DFT results

Compound, Symmetry, Case, Method, Remark, Result, lab value
zirconium, No. 225, -, anisotropic Eliashberg theory in PBEsol, -, T_c obtained by solving the anisotropic Eliashberg equations 12.1 K, "Zr (hcp, P63/mmc): superconducting temperature = 0.55 K"
In2TeS4, I4/m, (100) surface, DFT-r2SCAN, -, valence band maximum below the vacuum level 6.31 eV, -
HgAsP, No. 160, -, "a photodiode's simulation (drift-diffusion, with HSE06's gap and carriers and r2SCAN+rVV10's spectrum)", "for evenly absorbed light, since the calculation absorbs none", saturation photocurrent per unit area 6028.9 A/cm², -
AsPO5, No. 19, -, DFT-HSE06, -, calculated smallest valence-to-conduction band separation at the same k-point 4.68 eV, -
orthorhombic dineodymium trisulfide, -, -, DFT-HSE06, 4f levels left out, calculated smallest valence-to-conduction band separation at the same k-point 1.32 eV, "Nd2S3 (γ, Th3P4-defect structure, I-43d): band gap = 2.5 eV"
AgTe3, Im-3m, -, r2SCAN+rVV10, -, ΔR between polarizations at 633 nm 0 points; average interband ε_2 from 800 to 2500 nm 36.4; average C_abs/V of a small sphere in water (λ = 700–1350 nm) 1.3 μm² per μm³; average C_abs/V of a small sphere in water (λ = 400–700 nm) 37.4 μm² per μm³, -
benitoite-type BaSi4O9, -, -, r2SCAN0, -, high-frequency dielectric constant 2.62; frequency of the softest optical mode at the Brillouin-zone center 80 cm⁻¹; ω_max(Γ) with LO–TO splitting 1213 cm⁻¹, -
monoclinic barium bismuth oxide (11-1) surface, No. 12, -, r2SCAN+rVV10, -, surface energy γ 0.69 J/m2, -
Cd4ZnTe5, No. 160, -, DFT-r2SCAN, -, "phonon thermal conductivity κ_ph in the direction where it is highest, from the Boltzmann equation with r2SCAN at 300 K 4.01 W m⁻¹ K⁻¹", -
Ta2NiB2, No. 127, -, "r2SCAN, from the optical spectrum", -, free-carrier plasma energy 3.73 eV, -
Li2GeTe3, No. 36, -, HSEsol, -, volume per atom 29.6 Å^3/atom, -
Al6MoO12, R-3, -, DFT-r2SCAN, -, "phonon thermal conductivity κ_ph in the direction where it is highest, from the Boltzmann equation with r2SCAN at 300 K 6.84 W m⁻¹ K⁻¹", -
Mn2CoAl2B2 (131) surface, No. 65, -, DFT-r2SCAN, -, work function 4.54 eV, -
CsNdHgTe3 (041) surface, No. 63, -, r2SCAN+rVV10, -, surface energy γ 0.37 J/m2, -
RbCu2TaSe4, No. 40, -, DD-RSH-CAM with spin-orbit coupling, -, "calculated bandgap difference (lowest direct − fundamental, DD-RSH-CAM) 0.03 eV", -
MgCdSi2P4, No. 82, -, "r2SCANh, of the electrons alone, at long wavelengths", -, double refraction 0.013; optical index n 2.863, -